First-principles data

1. monoclinic Ag5CuBi2 (Pm, #6): PET-MAD-S 1.6 (machine-learned potential) formation energy per atom 0.13 eV per atom
2. PbSnO3 (Amm2), +2.25% biaxial strain in the (010) plane, other dimensions held: GGA-PBE ΔE vs. the undeformed cell 11.06 meV atom⁻¹, average in-plane normal stress (+ tensile, − compressive) 5.417 GPa
3. rhombohedral elemental bismuth (R-3m, #166), +1.5% axial strain in the [1-100] direction: PW91 calculated energy gap 0.00 eV [experiment: unstrained Bi (R-3m): smallest direct gap 0.01 eV (0 K, L-point gap of a semimetal, indirect band overlap)]
4. hexagonal Zr4AlN3 (P63/mmc, #194): PET-OMat-S (machine-learned potential) mean atomic volume 14.3 A^3/atom
5. tetragonal In2PSb (P-4m2, #115), [100]–[001] shear strain: +3.6%: DFT-LDA ΔE vs. the undeformed cell 3.888 meV atom⁻¹, shearing stress (τ) 1.195 GPa
6. monoclinic SnGeSi2O8 (C2, #5), +2% axial strain in the [100] direction: GGA-PBE hole effective mass m_h* harmonically averaged over directions 3.449 m_e, ΔE vs. the undeformed cell 0.463 meV atom⁻¹, uniaxial stress (tension positive) 0.623 GPa
7. AgSbS2 (R3m): r²SCAN G_H 10.31 GPa, Hill-averaged Young's modulus 29.30 GPa, C11 82.48 GPa, C12 39.21 GPa, C13 49.91 GPa
8. MgCdZn2O4 (Cm): MACE-MPA-0 (machine-learned potential) bulk elastic modulus 106 GPa
9. trigonal Al2AsP (P3m1, #156), +3% (10-10) biaxial strain, out-of-plane dimension fixed: SevenNet-0 (machine-learned potential) ΔE vs. the undeformed cell 22.04 meV atom⁻¹, average in-plane normal stress (+ tensile, − compressive) 4.989 GPa
10. trigonal HfSiCSn (P3m1, #156): PET-OMat-S (machine-learned potential) (remark: doubtful: the cell's symmetry or starting geometry may have kept it from a lower structure) C11 145.6 GPa, C12 63.33 GPa, C13 49.39 GPa, C33 270.9 GPa, C44 -34.27 GPa
11. hexagonal rubidium cadmium tribromide (P63mc, #186): r²SCAN average electron effective mass 0.34 m_e
12. monoclinic Si2GeSn (Pm, #6), under biaxial strain of +4.5% in the (010) plane: r²SCAN ΔE vs. the undeformed cell 44.77 meV atom⁻¹, average in-plane normal stress (+ tensile, − compressive) 6.053 GPa
13. monoclinic Nb2AsP (Cm, #8): GGA-PBEsol calculated energy gap 0.00 eV
14. hexagonal Cu6Ir3Pt (P-6m2, #187), under biaxial strain of -1.2% in the (0001) plane: PW91 calculated energy gap 0.00 eV
15. trigonal CuRu3Al2 (P-3m1, #164): DFT-LDA (remark: doubtful: it includes the strain energy of another functional's geometry) formation energy per atom -0.23 eV per atom
16. trigonal NaAgCl2 (P-3m1, #164), under biaxial strain of -2.25% in the (0001) plane: GGA-PBEsol average electron effective mass 0.39 m_e